Ga5AlP2Sb4 (C2, #5); r²SCAN; V/N 25.7 A^3/atom
γ-PbGe4O9; r²SCAN; isotropic shear modulus μ (Hill approximation) 50.87 GPa; Young's modulus E in the Hill approximation 133.6 GPa; Poisson's ratio (Voigt–Reuss–Hill average) 0.313; longitudinal acoustic velocity (polycrystalline average) 5.596 km/s; polycrystalline transverse sound velocity 2.919 km/s